Formula & System & Functional & Remark & Final-state contribution to the Zn 2p3/2 core-level shift relative to the substrate peak [eV] \\
\hline
(0001) face of wurtzite-structure ZnO after hydroxylation, carrying 5.6 OH bridges per nm² & surface Zn atom (bonded to 3 O, and to Cl of the adsorbate; 1.3 Å below the adsorbate-free surface's top heavy atom) beside the adsorbed product of the step O-H* + GaCl3 → O-GaCl2* + HCl, adsorbate coverage of 0.92 per nm² & r2SCAN ΔSCF on r2SCAN+rVV10 geometries & its lab check passed, but had no case like this; the slab has an unscreened polarization field; the product may have lower forms & 0.07 \\